DFT results

Formula & Case & Functional & Remark & Polarization P from ionic displacements and formal charges [μC/cm²] \\
\hline
rutile-structured TiO2 with 2 aluminum substituted for titanium and 1 missing oxygen atom per 8 formula units & film orientation: (110), strain: 50% of that for lattice match to MoO2, configuration: lowest-energy found, space group: Cm, axes: ideal rutile (a ≤ b) & DFT-LDA & not checked against measurements; the cell is polar, so this may be a frozen ferroelectric's response; undoped rutile TiO2 comes out much too soft; includes local shifts around the defects & 7.6 \\
rutile TiO2 with 2 Y for Ti and 1 O vacancy in 24 formula units & lowest arrangement found, stress-free, space group P1, the ideal rutile cell's axes a ≤ b & r²SCAN+rVV10 & not checked against measurements; the rutile cell can't hold a distortion that may lower it; the cell is polar, so this may be a frozen ferroelectric's response; undoped rutile TiO2 comes out much too soft; includes local shifts around the defects & 6.7 \\
perovskite-structured SrTiO3 & P1 phase under (111) epitaxial strain of +1%, referred to pseudocubic axes a ≤ b ≤ c & DFT (PBEsol) & not checked against measurements; functionals disagree on how polar it is; the cell is polar, so this may be a frozen ferroelectric's response; omits the quantum motion that keeps real SrTiO3 non-polar & 17.3 \\
perovskite SrTiO3 supercell of 8 formula units with 2 Ti replaced by Ga and 1 O removed & lowest-energy configuration found, zero stress, space group Pm, pseudocubic axes with a ≤ b ≤ c & DFT (PBEsol) & not checked against measurements; the cell is polar, so this may be a frozen ferroelectric's response; its symmetry isn't settled; omits the quantum motion that keeps real SrTiO3 non-polar; includes local shifts around the defects & 3.3 \\
rutile TiO2 with 1 Zr for Ti in 8 formula units & (110) film clamped to the lattice of MoO2, space group Cm, the ideal rutile cell's axes a ≤ b & DFT (PBEsol) & not checked against measurements; for one orientation of the dopants; the cell is polar, so this may be a frozen ferroelectric's response; undoped rutile TiO2 comes out much too soft; includes local shifts around the defects & 5.2 \\
rutile-type TiO2 with 1 Sn substituted for Ti per 8 formula units & (101) epi layer, fully strained to SnO2, sp. gr. P1, a, b, c directions of the ideal rutile cell & DFT-LDA & not checked against measurements; for one orientation of the dopants; the cell is polar, so this may be a frozen ferroelectric's response; undoped rutile TiO2 comes out much too soft; includes local shifts around the defects & 5.5 \\
rutile TiO2 with 1 Ga for Ti and 1 Cl for O in 8 formula units & lowest arrangement found, stress-free, space group Cm, the ideal rutile cell's axes a ≤ b & DFT-LDA & not checked against measurements; the cell is polar, so this may be a frozen ferroelectric's response; undoped rutile TiO2 comes out much too soft; includes local shifts around the defects & 19.9 \\
perovskite-structured BaTiO3 & (001)-oriented film under -2% biaxial strain, space group P4mm, pseudocubic setting with a ≤ b & DFT-LDA & not checked against measurements; the cell is polar, so this may be a frozen ferroelectric's response & 22.7 \\